First-principles data

Crystal	Space group	Method	Result	expt.
ilmenite NiTiO3	-	r2SCAN+U	crystal density 5.07 g cm⁻³; signed distance to the hull of all other phases (positive above) -7 meV atom⁻¹	density 5.08 g/cm³
BaGaThN3	No. 15	r2SCAN+rVV10	net magnetic moment μ 0.0 μB per atom	-